First-principles data

r2SCAN+rVV10 with HSE06 band edges predicts that Pnma YScO3(100) on F-43m YNiSb(110) has a valence offset (film less substrate) of -3.88 eV and a conduction offset (film less substrate) of 2.02 eV. r2SCAN+rVV10 with HSE06 band edges gives tetragonal InGaP2(100) [zincblende (110)] with a tetragonal Ga2AsP(100) [zincblende (110)] overlayer (remark: not checked against measurements) a valence offset (film less substrate) of 0.19 eV and a conduction offset (film less substrate) of 0.17 eV.